Simulation summary

With LAK, we obtain for Li2IrI3Br3 [P1] (remark: doubtful: it includes the strain energy of another functional's geometry) an energy of mixing from Li2IrBr6 and Li2IrI6 in the P-31m structure of -0.755 meV/atom.